With RPBE on rescaled r2SCAN geometries, we obtain for a free-standing (001) slab, 2.34 nm thick, of TiSi2 in Fddd, #70 (with a the shortest axis and c the longest, 11 atomic layers, 300 K, current along [1-10]) (remark: not checked against measurements) a ballistic conductance per width of 12.8 G₀/nm, a ballistic conductance per cross-sectional area of 0.420 ×10¹⁵ S/m², a ratio to the bulk's ballistic conductance per area of 0.686 and a ratio to the bulk's conductivity (at the same constant relaxation time) of 0.455.

Calculations on a free-standing (110) slab, 0.94 nm thick, of Rh in Fm-3m, #225 (7 atomic layers, 300 K, current along [001]) with r2SCAN meta-GGA (remark: not checked against measurements; magnetic here, unlike the bulk, perhaps spuriously; functionals differ widely on its moments; another spin state competes) yield a ballistic conductance per width (Fermi level shifted by -0.2 eV) of 17.8 G₀/nm, a ballistic conductance per width (Fermi level shifted by -0.1 eV) of 18.4 G₀/nm, a ballistic conductance per width (Fermi level shifted by +0.1 eV) of 19.6 G₀/nm and a ballistic conductance per width (Fermi level shifted by +0.2 eV) of 19.4 G₀/nm.

Calculations on a free-standing (110) slab, 0.45 nm thick, of WSi2 in I4/mmm, #139 (2 atomic layers, 300 K, current along [1-1-1]) with PBEsol on rescaled r2SCAN geometries (remark: not checked against measurements) yield a ballistic conductance per width (Fermi level shifted by -0.2 eV) of 5.50 G₀/nm, a ballistic conductance per width (Fermi level shifted by -0.1 eV) of 4.75 G₀/nm, a ballistic conductance per width (Fermi level shifted by +0.1 eV) of 5.36 G₀/nm and a ballistic conductance per width (Fermi level shifted by +0.2 eV) of 5.14 G₀/nm.

Calculations on a free-standing (100) slab, 0.96 nm thick, of Ir in Fm-3m, #225 (5 atomic layers, 300 K, current along [011]) with PBEsol + non-self-consistent spin-orbit coupling on rescaled r2SCAN geometries (remark: not checked against measurements) yield a ballistic conductance per width (Fermi level shifted by -0.2 eV) of 19.9 G₀/nm, a ballistic conductance per width (Fermi level shifted by -0.1 eV) of 18.6 G₀/nm, a ballistic conductance per width (Fermi level shifted by +0.1 eV) of 18.1 G₀/nm and a ballistic conductance per width (Fermi level shifted by +0.2 eV) of 17.7 G₀/nm.

Calculations on a free-standing (110) slab, 3.04 nm thick, of NiAl in Pm-3m, #221 (15 atomic layers, 300 K, current along [1-10]) with RPBE on rescaled r2SCAN geometries (remark: not checked against measurements) yield a ballistic conductance per width (Fermi level shifted by -0.2 eV) of 35.2 G₀/nm, a ballistic conductance per width (Fermi level shifted by -0.1 eV) of 35.7 G₀/nm, a ballistic conductance per width (Fermi level shifted by +0.1 eV) of 35.9 G₀/nm and a ballistic conductance per width (Fermi level shifted by +0.2 eV) of 36.7 G₀/nm.

With RPBE on rescaled r2SCAN geometries, we obtain for a free-standing (100) slab, 1.24 nm thick, of Au in Fm-3m, #225 (6 atomic layers, 300 K, current along [011]) (remark: not checked against measurements) a ballistic conductance per width of 13.4 G₀/nm, a ballistic conductance per cross-sectional area of 0.822 ×10¹⁵ S/m², a ratio to the bulk's ballistic conductance per area of 0.942 and a ratio to the bulk's conductivity (at the same constant relaxation time) of 0.899.

Calculations on a free-standing (001) slab, 0.32 nm thick, of RhSi in Pnma, #62 (4 atomic layers, both faces Si-terminated and cut 0.93 Å above the next Rh layer, 300 K, current along [100]) with r2SCAN meta-GGA (remark: not checked against measurements; the relaxation wasn't fully converged; magnetic here, unlike the bulk, perhaps spuriously; functionals differ widely on its moments) yield a ballistic conductance per width of 2.43 G₀/nm, a ballistic conductance per cross-sectional area of 0.590 ×10¹⁵ S/m², a ratio to the bulk's ballistic conductance per area of 5.04, a ratio to the bulk's conductivity (at the same constant relaxation time) of 9.38 and a share of the ballistic conductance in the majority spin channel of 71 %.

With r2SCAN meta-GGA, we obtain for a free-standing (110) slab, 2.96 nm thick, of IrAl in Pm-3m, #221 (14 atomic layers, 300 K, current along [1-10]) (remark: not checked against measurements) a ballistic conductance per width (Fermi level shifted by -0.2 eV) of 10.6 G₀/nm, a ballistic conductance per width (Fermi level shifted by -0.1 eV) of 10.0 G₀/nm, a ballistic conductance per width (Fermi level shifted by +0.1 eV) of 9.60 G₀/nm and a ballistic conductance per width (Fermi level shifted by +0.2 eV) of 10.5 G₀/nm.

With PBEsol on rescaled r2SCAN geometries, we obtain for a free-standing (110) slab, 0.68 nm thick, of MoSi2 in I4/mmm, #139 (3 atomic layers, with 5.6 H atoms/nm² adsorbed in an ordered layer on the top face, 300 K, current along [1-10]) (remark: not checked against measurements) a ballistic conductance per width (Fermi level shifted by -0.2 eV) of 4.93 G₀/nm, a ballistic conductance per width (Fermi level shifted by -0.1 eV) of 3.63 G₀/nm, a ballistic conductance per width (Fermi level shifted by +0.1 eV) of 4.04 G₀/nm and a ballistic conductance per width (Fermi level shifted by +0.2 eV) of 4.90 G₀/nm.

With r2SCAN meta-GGA, we obtain for a free-standing (10-10) slab, 0.7 nm thick, of Ru in P63/mmc, #194 (6 atomic layers, both faces Ru-terminated and cut 0.78 Å above the next layer, with 8.7 N atoms/nm² adsorbed in an ordered layer on the top face, 300 K, current along [0001]) (remark: not checked against measurements; magnetic here, unlike the bulk, perhaps spuriously; functionals differ widely on its moments) a ballistic conductance per width of 6.47 G₀/nm, a ballistic conductance per cross-sectional area of 0.712 ×10¹⁵ S/m², a ratio to the bulk's ballistic conductance per area of 0.424, a ratio to the bulk's conductivity (at the same constant relaxation time) of 0.166, a share of the ballistic conductance in the majority spin channel of 56 % and a ratio to the clean film's ballistic conductance (along the same crystal direction) of 0.629.

With DFT (PBEsol), we obtain for a free-standing (0001) slab, 0.2 nm thick, of Co in P63/mmc, #194 (1 atomic layer, 300 K, current along [11-20]) (remark: not checked against measurements) a ballistic conductance per width (Fermi level shifted by -0.2 eV) of 7.57 G₀/nm, a ballistic conductance per width (Fermi level shifted by -0.1 eV) of 7.87 G₀/nm, a ballistic conductance per width (Fermi level shifted by +0.1 eV) of 8.26 G₀/nm and a ballistic conductance per width (Fermi level shifted by +0.2 eV) of 8.32 G₀/nm.

With PBEsol on rescaled r2SCAN geometries, we obtain for a free-standing (110) slab, 0.45 nm thick, of Mo in Im-3m, #229 (2 atomic layers, 300 K, current along [001]) (remark: not checked against measurements) a ballistic conductance per width (Fermi level shifted by -0.2 eV) of 10.9 G₀/nm, a ballistic conductance per width (Fermi level shifted by -0.1 eV) of 11.3 G₀/nm, a ballistic conductance per width (Fermi level shifted by +0.1 eV) of 11.5 G₀/nm and a ballistic conductance per width (Fermi level shifted by +0.2 eV) of 12.1 G₀/nm.

With r2SCAN meta-GGA, we obtain for a free-standing 1.9 nm thick (110) film of RuAl in Pm-3m (9 atomic layers, with 7.9 O atoms/nm² adsorbed in an ordered layer on the top face, 300 K, current along [1-10]) (remark: not checked against measurements; magnetic here, unlike the bulk, perhaps spuriously; functionals differ widely on its moments) a ballistic conductance per width of 19.4 G₀/nm, a ballistic conductance per cross-sectional area of 0.794 ×10¹⁵ S/m², a ratio to the bulk's ballistic conductance per area of 0.583, a ratio to the bulk's conductivity (at the same constant relaxation time) of 0.441, a share of the ballistic conductance in the majority spin channel of 47 % and a ratio to the clean film's ballistic conductance (along the same crystal direction) of 0.856.

Calculations on a free-standing (111) slab, 0.47 nm thick, of Ag in Fm-3m, #225 (2 atomic layers, 300 K, current along [10-1]) with PBEsol + non-self-consistent spin-orbit coupling on rescaled r2SCAN geometries (remark: not checked against measurements) yield a ballistic conductance per width of 6.05 G₀/nm, a ballistic conductance per cross-sectional area of 1.00 ×10¹⁵ S/m², a ratio to the bulk's ballistic conductance per area of 1.08 and a ratio to the bulk's conductivity (at the same constant relaxation time) of 1.05.

With r2SCAN meta-GGA, we obtain for a free-standing (110) slab, 1.88 nm thick, of CoSi2 in Fm-3m, #225 (10 atomic layers, 300 K, current along [1-10]) (remark: not checked against measurements) a ballistic conductance per width of 16.0 G₀/nm, a ballistic conductance per cross-sectional area of 0.659 ×10¹⁵ S/m², a ratio to the bulk's ballistic conductance per area of 0.825 and a ratio to the bulk's conductivity (at the same constant relaxation time) of 0.707.

Calculations on a free-standing (11-20) slab, 1.1 nm thick, of Os in P63/mmc, #194 (8 atomic layers, 300 K, current along [1-100]) with PBEsol on rescaled r2SCAN geometries (remark: not checked against measurements; the relaxation wasn't fully converged; functionals differ widely on its moments) yield a ballistic conductance per width (Fermi level shifted by -0.2 eV) of 9.74 G₀/nm, a ballistic conductance per width (Fermi level shifted by -0.1 eV) of 9.89 G₀/nm, a ballistic conductance per width (Fermi level shifted by +0.1 eV) of 10.8 G₀/nm and a ballistic conductance per width (Fermi level shifted by +0.2 eV) of 10.1 G₀/nm.

With PBEsol on rescaled r2SCAN geometries, we obtain for a free-standing (001) slab, 0.59 nm thick, of NbAs in I41md, #109 (4 atomic layers, unlike faces with the top one Nb-terminated, 300 K, current along the less conductive in-plane <100> axis) (remark: not checked against measurements) a ballistic conductance per width (Fermi level shifted by -0.2 eV) of 5.20 G₀/nm, a ballistic conductance per width (Fermi level shifted by -0.1 eV) of 4.32 G₀/nm, a ballistic conductance per width (Fermi level shifted by +0.1 eV) of 3.89 G₀/nm and a ballistic conductance per width (Fermi level shifted by +0.2 eV) of 2.69 G₀/nm.

With r2SCAN meta-GGA, we obtain for a free-standing (110) slab, 0.51 nm thick, of Cu in Fm-3m, #225 (4 atomic layers, 300 K, current along [1-10]) (remark: not checked against measurements) a ballistic conductance per width of 8.93 G₀/nm, a ballistic conductance per cross-sectional area of 1.37 ×10¹⁵ S/m², a ratio to the bulk's ballistic conductance per area of 1.16 and a ratio to the bulk's conductivity (at the same constant relaxation time) of 1.14.

With PBEsol on rescaled r2SCAN geometries, we obtain for a free-standing 1.84 nm thick (010) film of NiSi in Pnma (11 atomic layers, with 3.5 H atoms/nm² adsorbed in an ordered layer on the top face, 300 K, current along [001]) (remark: not checked against measurements) a ballistic conductance per width (Fermi level shifted by -0.2 eV) of 8.26 G₀/nm, a ballistic conductance per width (Fermi level shifted by -0.1 eV) of 8.31 G₀/nm, a ballistic conductance per width (Fermi level shifted by +0.1 eV) of 7.63 G₀/nm and a ballistic conductance per width (Fermi level shifted by +0.2 eV) of 7.55 G₀/nm.

With PBEsol on rescaled r2SCAN geometries, we obtain for a free-standing (110) slab, 0.41 nm thick, of RuSi in Pm-3m, #221 (2 atomic layers, 300 K, current along [1-10]) (remark: not checked against measurements) a ballistic conductance per width (Fermi level shifted by -0.2 eV) of 6.28 G₀/nm, a ballistic conductance per width (Fermi level shifted by -0.1 eV) of 5.63 G₀/nm, a ballistic conductance per width (Fermi level shifted by +0.1 eV) of 5.47 G₀/nm and a ballistic conductance per width (Fermi level shifted by +0.2 eV) of 5.53 G₀/nm.

With RPBE on rescaled r2SCAN geometries, we obtain for a free-standing (0001) slab, 0.8 nm thick, of MoP in P-6m2, #187 (5 atomic layers, both faces Mo-terminated, 300 K, current along [11-20]) (remark: not checked against measurements; functionals differ widely on its moments) a ballistic conductance per width (Fermi level shifted by -0.2 eV) of 9.37 G₀/nm, a ballistic conductance per width (Fermi level shifted by -0.1 eV) of 9.38 G₀/nm, a ballistic conductance per width (Fermi level shifted by +0.1 eV) of 8.11 G₀/nm and a ballistic conductance per width (Fermi level shifted by +0.2 eV) of 6.34 G₀/nm.

With PBEsol + non-self-consistent spin-orbit coupling on rescaled r2SCAN geometries, we obtain for a free-standing (110) slab, 0.7 nm thick, of Ta in Im-3m, #229 (3 atomic layers, with 6.5 Cl atoms/nm² adsorbed in an ordered layer on the top face, 300 K, current along [1-1-1]) (remark: not checked against measurements) a ballistic conductance per width of 9.14 G₀/nm, a ballistic conductance per cross-sectional area of 1.02 ×10¹⁵ S/m², a ratio to the bulk's ballistic conductance per area of 0.561, a ratio to the bulk's conductivity (at the same constant relaxation time) of 0.388 and a ratio to the clean film's ballistic conductance (along the same crystal direction) of 0.725.

Calculations on a free-standing (110) slab, 0.57 nm thick, of CuAl2 in I4/mcm, #140 (5 atomic layers, both faces Al-terminated and cut 1.35 Å above the next Al layer, with 4.9 N atoms/nm² adsorbed in an ordered layer on the top face, 300 K, current along [1-1-1]) with r2SCAN meta-GGA (remark: not checked against measurements) yield a ballistic conductance per width (Fermi level shifted by -0.2 eV) of 3.13 G₀/nm, a ballistic conductance per width (Fermi level shifted by -0.1 eV) of 4.59 G₀/nm, a ballistic conductance per width (Fermi level shifted by +0.1 eV) of 5.41 G₀/nm and a ballistic conductance per width (Fermi level shifted by +0.2 eV) of 4.60 G₀/nm.

Calculations on a free-standing (110) slab, 1.71 nm thick, of NiSi2 in Fm-3m, #225 (9 atomic layers, 300 K, current along [001]) with PBEsol on rescaled r2SCAN geometries (remark: not checked against measurements) yield a ballistic conductance per width (Fermi level shifted by -0.2 eV) of 9.94 G₀/nm, a ballistic conductance per width (Fermi level shifted by -0.1 eV) of 11.0 G₀/nm, a ballistic conductance per width (Fermi level shifted by +0.1 eV) of 12.6 G₀/nm and a ballistic conductance per width (Fermi level shifted by +0.2 eV) of 13.3 G₀/nm.

Calculations on a free-standing (0001) slab, 2.98 nm thick, of WC in P-6m2, #187 (21 atomic layers, both faces W-terminated, 300 K, current along [11-20]) with PBEsol + non-self-consistent spin-orbit coupling on rescaled r2SCAN geometries (remark: not checked against measurements) yield a ballistic conductance per width (Fermi level shifted by -0.2 eV) of 15.7 G₀/nm, a ballistic conductance per width (Fermi level shifted by -0.1 eV) of 14.6 G₀/nm, a ballistic conductance per width (Fermi level shifted by +0.1 eV) of 11.4 G₀/nm and a ballistic conductance per width (Fermi level shifted by +0.2 eV) of 10.6 G₀/nm.

Calculations on a free-standing (111) slab, 0.51 nm thick, of CoSi in P213, #198 (8 atomic layers, unlike faces with the top one Co-terminated and cut 0.71 Å above the next Si layer, 300 K, current along [10-1]) with r2SCAN meta-GGA (remark: not checked against measurements; a lower magnetic state may have been missed; magnetic here, unlike the bulk, perhaps spuriously; functionals differ widely on its moments) yield a ballistic conductance per width (Fermi level shifted by -0.2 eV) of 0.958 G₀/nm, a ballistic conductance per width (Fermi level shifted by -0.1 eV) of 1.43 G₀/nm, a ballistic conductance per width (Fermi level shifted by +0.1 eV) of 1.32 G₀/nm and a ballistic conductance per width (Fermi level shifted by +0.2 eV) of 1.55 G₀/nm.

With RPBE on rescaled r2SCAN geometries, we obtain for a free-standing (100) slab, 1.48 nm thick, of TiN in Fm-3m, #225 (7 atomic layers, 300 K, current along [001]) (remark: not checked against measurements) a ballistic conductance per width (Fermi level shifted by -0.2 eV) of 19.2 G₀/nm, a ballistic conductance per width (Fermi level shifted by -0.1 eV) of 20.5 G₀/nm, a ballistic conductance per width (Fermi level shifted by +0.1 eV) of 23.3 G₀/nm and a ballistic conductance per width (Fermi level shifted by +0.2 eV) of 24.7 G₀/nm.

Calculations on a free-standing (001) slab, 0.35 nm thick, of Ni2Si in Pnma, #62 (6 atomic layers, both faces Ni-terminated and cut 0.64 Å above the next Si layer, 300 K, current along [010]) with r2SCAN meta-GGA (remark: not checked against measurements) yield a ballistic conductance per width of 5.53 G₀/nm, a ballistic conductance per cross-sectional area of 1.22 ×10¹⁵ S/m², a ratio to the bulk's ballistic conductance per area of 1.88 and a ratio to the bulk's conductivity (at the same constant relaxation time) of 2.40.

Calculations on a free-standing (110) slab, 1.03 nm thick, of PtAl in P213, #198 (18 atomic layers, both faces Al-terminated and cut 0.65 Å above the next Al/Pt layer, 300 K, current along [001]) with PBEsol + non-self-consistent spin-orbit coupling on rescaled r2SCAN geometries (remark: not checked against measurements) yield a ballistic conductance per width (Fermi level shifted by -0.2 eV) of 4.96 G₀/nm, a ballistic conductance per width (Fermi level shifted by -0.1 eV) of 4.67 G₀/nm, a ballistic conductance per width (Fermi level shifted by +0.1 eV) of 4.68 G₀/nm and a ballistic conductance per width (Fermi level shifted by +0.2 eV) of 4.87 G₀/nm.

Calculations on a free-standing (111) slab, 1.19 nm thick, of W in Im-3m, #229 (13 atomic layers, 300 K, current along [10-1]) with RPBE on rescaled r2SCAN geometries (remark: not checked against measurements) yield a ballistic conductance per width (Fermi level shifted by -0.2 eV) of 8.35 G₀/nm, a ballistic conductance per width (Fermi level shifted by -0.1 eV) of 7.07 G₀/nm, a ballistic conductance per width (Fermi level shifted by +0.1 eV) of 6.83 G₀/nm and a ballistic conductance per width (Fermi level shifted by +0.2 eV) of 5.86 G₀/nm.

Calculations on a free-standing 1.8 nm thick (111) film of RhAl in Pm-3m (21 atomic layers, both faces Al-terminated, 300 K, current along [1-21]) with r2SCAN meta-GGA (remark: not checked against measurements) yield a ballistic conductance per width (Fermi level shifted by -0.2 eV) of 10.1 G₀/nm, a ballistic conductance per width (Fermi level shifted by -0.1 eV) of 10.3 G₀/nm, a ballistic conductance per width (Fermi level shifted by +0.1 eV) of 10.2 G₀/nm and a ballistic conductance per width (Fermi level shifted by +0.2 eV) of 9.12 G₀/nm.

Calculations on a free-standing (112) slab, 1.74 nm thick, of TaP in I41md, #109 (16 atomic layers, unlike faces with the top one Ta-terminated, 300 K, current along [1-10]) with PBEsol on rescaled r2SCAN geometries (remark: not checked against measurements; functionals differ widely on its moments) yield a ballistic conductance per width of 3.80 G₀/nm, a ballistic conductance per cross-sectional area of 0.170 ×10¹⁵ S/m², a ratio to the bulk's ballistic conductance per area of 3.14 and a ratio to the bulk's conductivity (at the same constant relaxation time) of 1.23.